{"formula": "a-InGaZnO (In:Ga:Zn = 2:2:1)", "case": "28 In atoms, pristine, quenched model 1", "xc": "r²SCAN with semicore states", "remark": "such values missed their lab check, which had only other elements; a learned potential made the glass", "mean size of the quadrupole coupling C_Q of ¹¹⁵In (over all) [MHz]": 218, "mean size of the quadrupole coupling C_Q of ¹¹⁵In (over the 12 bonded to 5 O) [MHz]": 231, "mean size of the quadrupole coupling C_Q of ¹¹⁵In (over the 15 bonded to 6 O) [MHz]": 202}
{"formula": "InGaZnO₄ in a low-density amorphous state at 5.53 g/cm³", "case": "24 In atoms, pristine, quenched model 6", "xc": "LAK on r²SCAN geometries", "remark": "such values missed their lab check, which had only other elements; a learned potential made the glass", "mean size of the quadrupole coupling C_Q of ¹¹⁵In (over all) [MHz]": 195, "mean size of the quadrupole coupling C_Q of ¹¹⁵In (over the 3 bonded to 4 O) [MHz]": 165, "mean size of the quadrupole coupling C_Q of ¹¹⁵In (over the 11 bonded to 5 O) [MHz]": 206, "mean size of the quadrupole coupling C_Q of ¹¹⁵In (over the 10 bonded to 6 O) [MHz]": 191}